DFT results

[GGA-PBEsol] Ag2Te3 (space group Fdd2, No. 43): formation energy from the elements = 0.05 eV/atom
[r2SCAN+rVV10] Sn5PbS6 (space group C2/m, No. 12) (remark: doubtful: it includes the strain energy of another functional's geometry): formation energy from the elements = -0.53 eV/atom
[HSE] OsBaF6 (space group R-3, No. 148): formation energy from the elements = -2.72 eV/atom
[GGA-PBEsol] CoIrCeSi2 (space group I-4m2, No. 119): formation energy from the elements = -0.92 eV/atom
[GGA-PBEsol] CsKCa2P2 (space group P4mm): formation energy from the elements = -0.80 eV/atom
[r²SCAN] Ga2MgSe2S2 (space group C2, No. 5): formation energy from the elements = -0.99 eV/atom
[rev-vdW-DF2] SnTa2MoSe8 (space group P2/m, No. 10): formation energy from the elements = -0.62 eV/atom
[GGA-PBEsol] Ag2Mg3P2S (space group P4/mmm, No. 123): formation energy from the elements = -0.51 eV/atom
[GAM] CO2 (space group Cmce, No. 64) (remark: doubtful: it includes the strain energy of another functional's geometry): formation energy from the elements = -1.30 eV/atom
[DFT-LDA] Zn5AgIr2 (space group I4/mmm, No. 139) (remark: doubtful: it includes the strain energy of another functional's geometry): formation energy from the elements = -0.15 eV/atom
[GGA-PBEsol] Ca5Se4Te (space group I4/m, No. 87): formation energy from the elements = -1.94 eV/atom
[SevenNet-0 (machine-learned potential)] BaBi4O6Br2 (space group I4/mmm) (remark: doubtful: it includes the strain energy of another functional's geometry): formation energy from the elements = -1.41 eV/atom